Formula	System	Functional	Remark	out-of-plane strain ε_33 at the film's midplane (reference: bulk at the same in-plane lattice) [%]	Mean out-of-plane polar cation–anion off-centring in the bulk material [Å]
shorted ferroelectric capacitor with P4mm BaTiO3(001) meeting the terminal Co plane of CoAl(001) at both interfaces	17 cation-containing layers, TiO2 facing the electrodes, CoAl of CsCl type strained into registry with the film, atomically abrupt, monodomain	r2SCAN+rVV10	not checked against measurements	-0.4	0.14